First-principles data

formula, space group, system, method, result
tetragonal praseodymium oxytelluride, I4/mmm, T = 600 K, DFT (r2SCAN), median speed of heat-carrying phonons along the lowest-κ direction 1.8 km s⁻¹; median lifetime of heat-carrying phonons along the direction of lowest thermal conductivity 6.8 ps
iridarsenite (IrAs2), P21/c, at 600 K, DFT (r2SCAN), a-axis lattice thermal conductivity of a single 100 nm grain 7.4 W/m-K; κ_L along b in a single 100 nm grain 8.5 W/m-K; lattice thermal conductivity along the c axis within a single 100 nm grain 8.2 W/m-K
triclinic Sn2(SO4)3, P-1, -, DFT (r2SCAN), wavenumber of the most intense infrared band 1129 cm-1; integrated intensity of the strongest infrared absorption band 2319 km/mol; sum of infrared (IR) band intensities 13665 km/mol; max. polar LO freq. 1347 cm-1
Ti3VN4, Pm-3m, "V 2p core level, reference: vanadium, in space group 229", DFT (r2SCAN), binding energy with respect to E_F 512.89 eV; XPS binding energy shift 0.79 eV; initial-state contribution to the binding energy shift 0.60 eV; final-state screening contribution to the chemical shift 0.19 eV